Simulation summary

cubic PtAl2 (Fm-3m, No. 225), vacancy-mediated La diffusion, substitutional on the Al site, paired with V_Al by RPBE on r²SCAN geometries (remark: not checked against measurements; may not be converged with the cell's size; the host rearranges differently round the pair and the lone vacancy) -> impurity–vacancy binding energy (positive if attractive) 1.26 eV
tetragonal Ru2Al3 (I4/mmm, No. 139), vacancy-mediated Co diffusion, substitutional on the Al site, paired with V_Al by RPBE on r²SCAN geometries (remark: not checked against measurements) -> impurity–vacancy binding energy (positive if attractive) 0.17 eV